{"formula": "Pt3Pd2Ge2Si3", "sg": "Cmmm", "xc": "DFT-PBEsol", "calculated band gap [eV]": 0.00}
{"formula": "HfTiNbN3", "sg": "Imm2", "case": "+1.5% shear strain between [010] and [100]", "xc": "DFT-PBEsol", "mean distance to the nearest neighbour [Å]": 2.156, "shortest distance from Hf to its first shell of neighbours [Å]": 2.168, "longest distance from Hf to its first shell of neighbours [Å]": 2.200}
{"formula": "YbMg2SbBi", "sg": "P3m1", "case": "-2.25% uniaxial strain along [0001], other dimensions held", "xc": "SevenNet-l3i5 (machine-learned potential)", "lowest optical phonon at the zone centre (negative if imaginary) [cm⁻¹]": 53.27}
{"formula": "Na5NiSO2", "sg": "P4/mmm", "case": "-1% biaxial strain in the (100) plane", "xc": "DFT-PBE", "density of states within about 0.2 eV of the Fermi level [states/eV per atom]": 0.612, "spin polarisation near the Fermi level [%]": -100, "largest spin moment on one atom [μB]": 0.753}
{"formula": "VIr2TaO8", "sg": "Cmm2", "xc": "DFT (LDA)", "calculated smallest direct gap [eV]": 0.417}
{"formula": "zinc-blende Si0.5Sn0.5", "xc": "DFT-r2SCAN", "volume [Å³ per atom]": 27.2}
{"formula": "Pb2Si4CGe5", "sg": "P3m1", "case": "at 4.5 GPa", "xc": "DFT-r2SCAN", "calculated band gap [eV]": 0.00}
{"formula": "Pb2HfZrO6", "sg": "Fm-3m", "xc": "SevenNet-0 (machine-learned potential)", "formation energy [eV per atom]": -2.50}